DFT (PBEsol) predicts that the (0001) surface of hexagonal SrAg₄Au (P-6m2, #187) has a surface energy per unit area of 0.94 J m⁻². an optimally tuned hybrid (PBE-based) predicts that rhombohedral K₂YScO₄ (R-3m, #166) has a tuned fraction of short-range exact exchange of 26.5 % and a quadratic spread of the Wannier function used to tune the functional of 1.21 Å². r2SCAN meta-GGA predicts that tetragonal RbBa₂Zr₂N₄F (I4/mmm, #139) has a K_0 of 76 GPa. r2SCAN+U gives monoclinic Tl₄TiSnO₆ (P2₁/m, #11) a density ρ of 8.88 g/cm^3 and a formation energy with respect to competing phases of 71 meV atom⁻¹. r2SCAN+U predicts that trigonal LiMnF₃ (P-3c1, #165) has a density ρ of 3.74 g/cm^3. HSE06, on the structure from r2SCAN+rVV10, of the electrons alone, at long wavelengths gives monoclinic Zr₁₀Ir₉AuGe₂Sb₈ (Cm, #8) a HSE06-calculated refractive-index anisotropy Δn of 0.004 and a HSE06 refractive index of 3.762. r2SCAN meta-GGA gives hexagonal NiGe (P6/mmm, #191) a heat of formation of -0.17 eV per atom. HSE06 hybrid DFT predicts that CuMg3O4 (I41/acd) has a strongest IR-active phonon frequency from the HSE06 hybrid functional of 374 cm^-1, an IR intensity of the strongest mode (HSE06) of 2200 km/mol per formula unit, a volume-normalised total infrared band strength at the HSE06 level of 64.34 km/mol per Å³, a HSE06-calculated ratio of the strongest infrared line's strength to the summed strength of all lines of 46 % and an ω_max(Γ) in HSE06 without LO-TO splitting of 627 cm^-1. HSE06 hybrid DFT predicts that monoclinic CsCuPTe₂Se (P2₁/c, #14) has a calculated band-gap energy of 1.58 eV. r2SCAN meta-GGA predicts that the (0001) surface of LiRh3Ge6 (P-3m1) has a surface energy per unit area of 0.56 J m⁻². DFT (PBEsol) gives orthorhombic Ba₂AgN (Cmcm, #63) a calculated band-gap energy of 0.00 eV. r2SCAN meta-GGA gives cubic Sc₄SeS₃ (Pm-3m, #221) a K_0 of 101 GPa.